Simulation summary

r²SCAN+rVV10 run on KO₅TiV (P2₁/c) finished: shear modulus G = 28.8 GPa, elastic modulus (E) = 69.6 GPa
r²SCAN+rVV10 run on stibioclaudetite (SbAsO3) (P21/c) finished: shear modulus G = 19 GPa, elastic modulus (E) = 45 GPa
r2SCAN run on stumpflite (PtSb) finished: shear modulus G = 33 GPa, elastic modulus (E) = 92 GPa
r2SCAN run on EuN₄NbZr₂ (P6₃/mmc) finished: shear modulus G = 145 GPa, elastic modulus (E) = 356 GPa
r2SCAN run on GeMgSc (I4/mmm) finished: shear modulus G = 57 GPa, elastic modulus (E) = 138 GPa
r2SCAN run on Bi₂CTi₂Tl (P6₃/mmc) finished: shear modulus G = 17.4 GPa, elastic modulus (E) = 47.9 GPa
r2SCAN run on BeNi₆V (P4/mmm) finished: shear modulus G = 108 GPa, elastic modulus (E) = 279 GPa
r²SCAN+rVV10 run on Cs2HgGeO4 (C2) finished: shear modulus G = 16 GPa, elastic modulus (E) = 43 GPa
r2SCAN run on B1 neodymium antimonide finished: shear modulus G = 36.7 GPa, elastic modulus (E) = 91 GPa
r²SCAN+rVV10 run on SrCuSeF (P4/nmm) finished: shear modulus G = 31 GPa, elastic modulus (E) = 80 GPa
r²SCAN+rVV10 run on KCr2P2 (I4/mmm) finished: shear modulus G = 28 GPa, elastic modulus (E) = 70 GPa
r²SCAN+rVV10 run on Fr2PoSe4 (Cmcm) finished: shear modulus G = 8.9 GPa, elastic modulus (E) = 23 GPa
r²SCAN+rVV10 run on BaNaO₃Tl (C2/c) finished: shear modulus G = 37 GPa, elastic modulus (E) = 96 GPa
r2SCAN run on TlBiS2 (R-3m) finished: shear modulus G = 24 GPa, elastic modulus (E) = 61 GPa
r2SCAN run on CeRu3B2 (P6/mmm) finished: shear modulus G = 111.2 GPa, elastic modulus (E) = 289 GPa
r²SCAN+rVV10 run on O₆SbTi₂Tl (R3) finished: shear modulus G = 27 GPa, elastic modulus (E) = 66 GPa
r2SCAN run on Al₂N₄Sc₃ (R3̄m) finished: shear modulus G = 92 GPa, elastic modulus (E) = 235 GPa
r2SCAN run on BCrHMo (P4/mbm) finished: shear modulus G = 138 GPa, elastic modulus (E) = 333 GPa
r2SCAN run on B₂Ir₂Sc (Fddd), no spin finished: shear modulus G = 57 GPa, elastic modulus (E) = 157 GPa
r²SCAN+rVV10 run on K₂Se₅Tl₈ (P1) finished: shear modulus G = 12 GPa, elastic modulus (E) = 30 GPa
r2SCAN run on Ga₂TiZn₃ (P4/mmm) finished: shear modulus G = 65 GPa, elastic modulus (E) = 163 GPa
r²SCAN+rVV10 run on CN₄Th₂ (C2/m) finished: shear modulus G = 19.5 GPa, elastic modulus (E) = 52.3 GPa
r²SCAN+rVV10 run on Cl₆Cu₂U (P6̄2m) finished: shear modulus G = 20 GPa, elastic modulus (E) = 55 GPa
r²SCAN+U run on Li4VCl6F (F-43m) finished: shear modulus G = 7 GPa, elastic modulus (E) = 21 GPa
r²SCAN+U run on quadruple perovskite CaCu3Mn4O12 (Im-3) finished: shear modulus G = 132 GPa, elastic modulus (E) = 330 GPa
r2SCAN run on GeLiLu (P6̄2m) finished: shear modulus G = 57.1 GPa, elastic modulus (E) = 134 GPa
r2SCAN run on LaMoN₃ (R3̄c), no spin finished: shear modulus G = 55 GPa, elastic modulus (E) = 152 GPa
PBE run on B₆ReW₂ (Cmcm), no spin finished: shear modulus G = 261 GPa, elastic modulus (E) = 615 GPa
r2SCAN run on NNiV (P4/nmm) finished: shear modulus G = 125 GPa, elastic modulus (E) = 315 GPa
r2SCAN run on AlN₂V (P6₃/mmc) finished: shear modulus G = 266 GPa, elastic modulus (E) = 621 GPa
r²SCAN+rVV10 run on CF₂NSc₃ (P2₁/m) finished: shear modulus G = 78 GPa, elastic modulus (E) = 185 GPa
r²SCAN+rVV10 run on C₂GeLi₂N₄ (P3̄m1) finished: shear modulus G = 25 GPa, elastic modulus (E) = 67 GPa